Simulation summary

Zr2N [P42/mnm] by the RPA on formation and cohesion (on r²SCAN's orbitals) (remark: from hcp Zr) → E_f (RPA) -1.30 eV/atom
BaTiN2 [P4/nmm, #129] by the RPA on formation and cohesion (on r²SCAN's orbitals) (remark: from hcp Ti) → E_f (RPA) -1.38 eV/atom
CaVO2 [R-3m, #166] by the RPA on formation and cohesion (on r²SCAN's orbitals) (remark: from bcc V and O2 molecules) → E_f (RPA) -2.586 eV/atom
Zn2SnS4 [I-42m, #121] by the RPA on formation and cohesion (on r²SCAN's orbitals) (remark: from white Sn) → E_f (RPA) -0.78 eV/atom
AgZnGaS3 [Cm, #8] by the RPA on formation and cohesion (on r²SCAN's orbitals) → E_f (RPA) -0.75 eV/atom, atomisation energy per atom within the random phase approximation (RPA) 3.21 eV/atom
orthorhombic MgGeN2 [Pna21] by the RPA on formation and cohesion (on r²SCAN's orbitals) → E_f (RPA) -0.71 eV/atom, atomisation energy per atom within the random phase approximation (RPA) 4.41 eV/atom
Mg3SeS2 [P-3m1, #164] by the RPA on formation and cohesion (on r²SCAN's orbitals) → E_f (RPA) -1.67 eV/atom, atomisation energy per atom within the random phase approximation (RPA) 3.66 eV/atom
SrPdSn3 [I4mm, #107] by the RPA on formation and cohesion (on r²SCAN's orbitals) (remark: from white Sn) → E_f (RPA) -0.632 eV/atom
Sr2LaIrO6 [R-3] by the RPA on formation and cohesion (on r²SCAN's orbitals) → E_f (RPA) -2.41 eV/atom
Ti6CN2 [C2/m, #12] by the RPA on formation and cohesion (on r²SCAN's orbitals) (remark: from hcp Ti) → E_f (RPA) -1.08 eV/atom
Ba4SbAsO [I4mm, #107] by the RPA on formation and cohesion (on r²SCAN's orbitals) (remark: from grey As) → E_f (RPA) -1.76 eV/atom
NiCuAl [P-3m1, #164] by the RPA on formation and cohesion (on r²SCAN's orbitals) → E_f (RPA) -0.35 eV/atom, atomisation energy per atom within the random phase approximation (RPA) 3.93 eV/atom